Calculated properties

1. GaAlO3 (R32): Boltzmann equation in r2SCAN wave-like tunneling fraction of the lattice thermal conductivity at 300 K from the Boltzmann transport equation with r2SCAN 3.00 %, highest-to-lowest directional ratio of lattice thermal conductivity κl at 300 K obtained by solving the BTE with r2SCAN force constants 1.10, smallest eigenvalue of the κL tensor at 300 K (r2SCAN-BTE) 14.28 W/m·K, mean fractional phonon linewidth at T = 300 K from r²SCAN Boltzmann transport calculations 1.30 %, directionally averaged lattice contribution to the thermal conductivity at 300 K (DFT, r2SCAN) 14.8 W/m·K